DFT results

According to GGA-PBEsol, Cd substituting for Al in ScGa2AlN4 (space group P-42m) (1 in 4) has an a of 4.587 angstrom, a lattice parameter c of 4.611 angstrom, an average nearest-neighbor distance at the 4-coordinate dopant site of 2.204 angstrom and a change in cell volume per atom of 2.490 %.